| Crystal | Symmetry | Case | Theory | Remark | Conduction-band effective mass [m_e] |
|---|---|---|---|---|---|
| PbZnSeTe | P3m1 | sheet, 1 layer | r2SCAN+D3(BJ) | - | 0.22 |
| AlCuSSe | Cc, No. 9 | - | DFT (LDA) | - | 0.16 |
| Ge3Sn3Si2 | Cm, No. 8 | - | rSCAN | - | 0.12 |
| Cu2BeCl4 | I-42m, No. 121 | - | TASK | - | 0.41 |
| AlGa3P2As2 | P-1 | - | DFT-HSE06 | - | 0.24 |
| TlAsTe2 | R3m, No. 160 | - | DFT-r2SCAN | - | 0.19 |
| GaInZn2MgO6 | Pm, No. 6 | - | DFT-PBEsol | - | 0.20 |
| Ga2SeS | R3m, No. 160 | 2D sheet, 4 layers thick | DFT (LDA) | - | 0.39 |
| NiSr4S6 | R-3c, No. 167 | - | DFT-HSE06 | - | 0.61 |
| HgGa4As4S | R3m | - | HLE17 | - | 0.03 |
| Ga2SnI6 | R3 | sheet, 1 layer | DFT (LDA) | - | 0.51 |
| HgCdAg4Si2Se2Te6 | Cm, No. 8 | - | DFT-r2SCAN | - | 0.09 |
| LuOBr | R-3m, No. 166 | - | optB88-vdW | doubtful: the cell isn't fully relaxed | 1.35 |
| LiAgScAlSe4 | I-4 | - | DFT-PBEsol | - | 0.77 |
| PtSnTiSe6 | P312, No. 149 | - | r2SCAN+rVV10 | doubtful | 1.10 |
| TiAg3CuTe4 | I222, No. 23 | - | optB88-vdW | doubtful | 2.27 |
| MgZn3Se3Te | P3m1 | - | DFT-PBEsol | - | 0.11 |
| ZnCd5S2Se4 | P31m, No. 157 | - | r2SCAN-L | - | 0.11 |
| HfTeSe4 | C2/m, No. 12 | 2D sheet, 2 layers thick | r2SCAN+D3(BJ) | doubtful | 0.16 |
| VMgO3 | Cmcm, No. 63 | - | DFT (LDA) | - | 2.04 |
| Al5PSb4 | R3m, No. 160 | - | DFT-PBEsol | doubtful: the gap is so narrow that the bands may be inverted | 0.14 |
| rhombohedral AlBiO3 | R3c, No. 161 | - | DFT-PBEsol | - | 0.40 |
| Mg3Ca5C16 | Fmmm, No. 69 | - | DFT-PBEsol | - | 0.47 |
| AgCuCs2O2 | Fmmm, No. 69 | - | DFT-PBEsol | - | 0.39 |
| Bi2MgSr2 | Cmc2_1, No. 36 | - | DFT (LDA) | - | 0.04 |
| BiCuRb5Sb | R3m, No. 160 | - | AM05 | - | 0.14 |
| Nb2MgCa3N6 | P1, No. 1 | - | TPSS | - | 0.80 |
| AlAuS2 | C2/c, No. 15 | - | DFT-r2SCAN | - | 0.28 |
| ScKSeTe | R3m, No. 160 | - | HSE03 | - | 0.61 |
| SrAsH | P2_1/m, No. 11 | - | BEEF-vdW | - | 0.44 |
| Ca3SnSe4 | Pm-3m | - | DFT-PBEsol | doubtful: the gap is so narrow that the bands may be inverted | 0.06 |
| BiSBr | P2_1/m, No. 11 | 2D sheet, 2 layers thick | TASK | - | 0.34 |